DFT results

crystal  symmetry  case  theory  result
InGaAl2N4  P-42m, no. 111  -  GLLB-SC  theoretical smallest direct gap 3.286 eV
KNa2P  Fm-3m, no. 225  -  DFT-LDA  volume 22 Å³ per atom
ReAlSi  P4/nmm, no. 129  -  LAK  theoretical band gap 0.7 eV
Hf2NbN3  Immm, no. 71  -  HSE06 hybrid DFT  theoretical band gap 0.0 eV
CdZn3W4S16  P2, no. 3  -  DFT (PBEsol)  volume 20 Å³ per atom
LaAg3Si2  Cmmm, no. 65  -  DFT (PBEsol)  formation energy -0.2 eV per atom
MgCN2  P63/mmc  -3.6% uniaxial strain along [1-100]  HSE06 hybrid DFT  lattice constant a 3.190 Å; lattice constant c 9.443 Å; density 2.510 g/cm³; mean distance to the nearest neighbour 1.454 Å; shortest distance from N to its first shell of neighbours 1.220 Å; longest distance from N to its first shell of neighbours 1.220 Å
Na2InScS4  P-3m1, no. 164  -  HSE06 hybrid DFT  lowest optical phonon at the zone centre (negative if imaginary) 37.97 cm⁻¹